## LaTiAlGe2(100) surface (I-4m2, tetragonal), 10.2 Å film
mBEEF results
DOS near E_F (about ±0.2 eV): 0.751 states/eV per atom

## TiIr5 (Cmmm, orthorhombic)
hybrid DFT (HSE06) results
DOS near E_F (about ±0.2 eV): 0.602 states/eV per atom

## Rh3Al4 (R-3m)
DFT (r2SCAN) results
DOS near E_F (about ±0.2 eV): 0.453 states/eV per atom

## LaPtPdGa2(100) surface (P4/nmm, tetragonal), 8.6 Å film
HSE12s results
DOS near E_F (about ±0.2 eV): 0.546 states/eV per atom